With DFT-r2SCAN, we obtain for the Zr₂Fe₃Al(10-10) surface in P6₃/mmc, No. 194 (slab: large) a r²SCAN adsorption energy of F of -2.591 eV. Calculations on the ThCo₂Ni₃(100) surface in Cmmm, No. 65 with DFT-r2SCAN yield a γ_surf of 2.09 J m⁻². Calculations on ThPtSi in I4₁md, No. 109 with DFT-r2SCAN yield a bulk elastic modulus of 148 GPa. Calculations on MnNiP₂ in Pmc2₁, No. 26 with DFT-r2SCAN yield an elongation of the Wulff polyhedron of 1.04, an equilibrium morphology flatness of 1.08, a weighted surface energy of the Wulff shape of 1.06 J m⁻² and an E_form (5 nm NP) of -0.382 eV atom⁻¹.